Ca3Zn8In (space group R3m) by r²SCAN => interband ε2 (0.5 eV) 145, interband ε2 (0.75 eV) 91, interband ε2 (1 eV) 59, interband ε2 (1.25 eV) 40, interband ε2 (1.5 eV) 36, interband ε2 (2 eV) 23